Computed values

Crystal; System; Functional; Remark; Quadrupole coupling C_Q of ⁶⁷Zn [MHz]; Field-gradient asymmetry η
low-density amorphous InGaZnO4 (5.24 g/cm³); "Zn atom (neighbours O at 1.98, 2.04, 2.09 and 2.14 Å; nearest metal Zn at 2.90 Å; 1.67 Å from the defect) at an O vacancy (charge +2; the missing O was bonded to 2 Ga and 1 Zn; nearest metals Zn at 1.7 Å, Ga at 2.6 Å, Ga at 2.8 Å, Ga at 3.6 Å and Ga at 3.7 Å)"; HSE06 on r2SCAN geometries; "such values missed their lab check; a learned potential made the glass; includes a lasting rearrangement of the glass; the sign means little, as η is near 1"; -13.7; 0.95